Computed values

Compound, Space group, System, Functional, Remark, Result, measured
tetragonal ScSi, "I4₁/amd, No. 141", -, r²SCAN, -, magnetization M 0.00 Bohr magnetons per atom, -
Zr2Pd3Hg, P4mm, -, r²SCAN, -, theoretical energy band gap 0.00 eV, -
chalcopyrite ZnSiAs₂, -, -, HSE, -, theoretical energy band gap 1.79 eV, band gap 1.74 eV
rhombohedral ZnCa₂SiTe, "R3m, No. 160", nonmagnetic calculation, HSE, -, heat of formation -0.95 eV per atom, -
orthorhombic NiLu₃C₄, "Immm, No. 71", -, r²SCAN, -, volume per atom 12.5 Å^3/atom, -
monoclinic NbTaLa₂O₈, "Cm, No. 8", -, r²SCAN, -, volume per atom 13.7 Å^3/atom, -
rhombohedral InSiSe₃, "R3̄, No. 148", carriers: electrons, "full matrix elements in PBEsol, on HSE06's bands", -, mobility of electrons from a full-matrix-element calculation 530 cm²/(V s), -
trigonal Rh₃LiGe₆, "P3̄m1, No. 164", -, "r2SCAN, for the best-conducting or the mean polarisation", above a zero of ε1 at 2.46 eV that is too damped to count, lowest plasmon energy for the most conductive or the average polarisation 19.75 eV, -
trigonal TaTiYO₆, "P3, No. 143", -, r2SCANh, -, theoretical minimum vertical gap between the valence and conduction bands 4.87 eV; theoretical band gap with SOC 4.81 eV; ρ_calc 6.17 g/cm3; decomposition energy ΔEd (compound minus competing phases) 34 meV atom⁻¹, -
trigonal Bi₄Mg₄CaBa, "P3̄m1, No. 164", -, r²SCAN, -, magnetization M 0.00 Bohr magnetons per atom, -
hexagonal Al₃BS₆(101̄2) slab, "P6₃, No. 173", -, r²SCAN, -, surface energy 0.41 J/m², -
tetragonal Bi₈Sn₂AuCo₉Zr₆Hf₄, "P4̄, No. 81", "temperature: 900, bands: hse06, carriers: electrons, doping: 19", "AMSET without the carriers' screening of phonons (r2SCAN's bands fitted to HSE06's, with spin-orbit coupling)", -, AMSET-calculated electron mobility μe at 900 K 9 cm²/(V s); electron drift mobility along the second-best axis at T = 900 K from AMSET 7 cm²/(V s); ratio of POP to total scattering rate for electrons in the pristine crystal at T = 900 K 97 %; polar optical phonon scattering rate of electrons in the pure crystal at 900 K 109.4 per ps; electron drift mobility μ computed using AMSET at a carrier density of 10¹⁹ cm⁻³ and 900 K 8 cm²/(V s); n-type electrical conductivity from AMSET at a carrier density of 10¹⁹ cm⁻³ and T = 900 K 13 S/cm, -
hexagonal Ru₃YB₂, "P6/mmm, No. 191", -, "r2SCAN, quasi-harmonic to first order", -, "αV/3 at room temperature (r2SCAN) 8.6 ×10⁻⁶ K⁻¹; mean linear CTE (300–1000 K, r2SCAN) 9.7 ×10⁻⁶ K⁻¹; average Grüneisen parameter at room temperature (r2SCAN) 2.18; (∂P/∂T)_V at room temperature (r2SCAN) 5.96 MPa/K", -
tetragonal BeCd₄Te₅(310) slab, "I4̄, No. 82", -, r2SCAN+rVV10, -, surface energy 0.50 J/m², -
hexagonal BaO, "P6₃/mmc, No. 194", "wavelength: 248, thickness: 2000, diameter: 80, bias: 5, gap: HSE06, bands: semilocal", "HSE06, with r2SCAN's spin-orbit correction", -, theoretical energy gap of the photodiode's absorbing layer 3.46 eV, -
tetragonal Rh₂CaSi₂, "I4/mmm, No. 139", spin-orbit: if heavy, r²SCAN, -, "r2SCAN electron-phonon resistivity at room temperature in the lowest-resistivity direction, including any SOC correction 8.04 μΩ cm; ρ_max/ρ_min over directions (r2SCAN, SOC-corrected where applicable) 1.63; electrical resistivity due to phonon scattering at 77 K in the Ziman approximation, using r2SCAN with any correction for spin-orbit interaction 1.10 μΩ cm; d ln ρe-ph/dT at room temperature (r2SCAN, SOC-corrected where applicable) 0.402 % per K; electron Drude lifetime τD at room temperature from r2SCAN, with spin–orbit correction if any 21.4 fs; bare plasma frequency from the r2SCAN functional, after any correction for spin-orbit effects 4.60 eV", -
rhombohedral CuSbTe₂, "R3̄m, No. 166", -, r2SCAN+rVV10, -, magnetization M 0.00 Bohr magnetons per atom, -
tetragonal WTiN₂, "P4/mmm, No. 123", -, r²SCAN, -, current spin polarization (I_maj − I_min)/(I_maj + I_min) 0.00 %; smallest unscreened plasma frequency for any polarisation direction 8.26 eV; plasma frequency maximized over polarization directions 8.81 eV; resistivity–mean free path product 5.0 10⁻¹⁶ Ω m²; best-axis ρλ product 4.8 10⁻¹⁶ Ω m²; ρλ along the worst axis 5.4 10⁻¹⁶ Ω m², -
rhombohedral TaMg₃ON₃, "R3m, No. 160", -, "r2SCAN, for one domain at 0 K", -, magnitude of the longitudinal piezoelectric coefficient d33 along c 5.0 pC/N, -
monoclinic W₂SiTeSe₅, "P2, No. 3", -, "r2SCAN+rVV10 with independent particles and HSE06's gap, where absorption reaches 1 per μm", -, E(α = 1 μm⁻¹) 1.88 eV, -
Li3BaSrNbN4, Cc, -, HSE, -, theoretical minimum vertical gap between the valence and conduction bands 3.30 eV; theoretical band gap with SOC 3.19 eV; ρ_calc 4.39 g/cm3; decomposition energy ΔEd (compound minus competing phases) 11 meV atom⁻¹, -
eta-MgZn2, P63/mmc, -, r²SCAN, -, "r2SCAN resistivity of a square wire of width 8 nm at room temperature, including any spin-orbit correction 28.7 μΩ cm; electron Drude lifetime τD at room temperature from r2SCAN, with spin–orbit correction if any 14.7 fs; electrical resistivity due to phonon scattering at 77 K in the Ziman approximation, using r2SCAN with any correction for spin-orbit interaction 1.90 μΩ cm; bare plasma frequency from the r2SCAN functional, after any correction for spin-orbit effects 5.30 eV; d ln ρe-ph/dT at room temperature (r2SCAN, SOC-corrected where applicable) 0.361 % per K; ρ_max/ρ_min over directions (r2SCAN, SOC-corrected where applicable) 1.01", -
CeHfTaO6, P312, "temperature: 300, mass of: Ta, mass: 92.9", "Boltzmann equation in r2SCAN, with Ta's mass set to 92.9", without scattering by spins, "κL along b at room temperature (r2SCAN, phonon BTE, modified mass for one element) 5.66 W m⁻¹ K⁻¹; κph ∥ c (300 K, phonon BTE, DFT-r2SCAN, modified mass for one element) 4.34 W m⁻¹ K⁻¹", -
beta′-ZnCu, -, -, r²SCAN, -, ρ_calc 8.61 g/cm3; decomposition energy ΔEd (compound minus competing phases) 2 meV atom⁻¹; E_coh per atom 2.79 eV per atom; electronic density of states at the Fermi level N(EF) 0.23 per eV per atom, "density 8.32 g/cm³ (zhanghengite, calculated from X-ray cell)"